Calculated properties

Crystal; Symmetry; System; Functional; Remark; Result
I6VZr; P-31m; at p = 4 GPa; mBEEF; not the ground state; net magnetization 0.38 μ_B/atom
MoNi3; P63/mmc; -; PBEsol; -; "lowest q = 0 optical phonon frequency ν_opt (minus sign if imaginary) 130.8 cm^-1; phonon-limited in-plane resistivity ρ_ab at room temperature 22.43 uOhm cm; phonon-limited electrical resistivity ρ_c at room temperature 86.17 uOhm cm; electron-phonon coupling parameter 0.418; electron MFP at room temperature 4.339 nm"
Al5Ti2W; Pmmm; -; SCAN; -; E_f -0.33 eV per atom
Fe2NiPt5; I4/mmm; -; PBEsol; -; atomic volume 13.8 Å³/atom
Au2GaMn; Fm-3m; uniaxially strained by +2.4% along [110], zero transverse strain; MACE-MPA-0 (machine-learned potential); -; "strain-induced change in total energy 4.358 meV per atom; uniaxial stress (tension positive) 3.329 GPa"
HgMn3S2Te2; Cm; -; HISS; -; "m_h* (harmonic average over directions) 0.308 m0; largest on-site spin moment 4.608 μ_B"
Bi2S6SbSc; P1; uniaxially strained by -2.4% along [001]; PET-OMAD-S (machine-learned potential); -; "strain-induced change in total energy 2.016 meV per atom; uniaxial stress (tension positive) -1.003 GPa"
ordered Cd0.6Zn0.4S0.2Te0.8; Cm; -2.4% biaxial strain parallel to (010); r2SCAN; -; "strain-induced change in total energy 9.043 meV per atom; direction-averaged in-plane stress σ_ip (positive for tension) -2.000 GPa"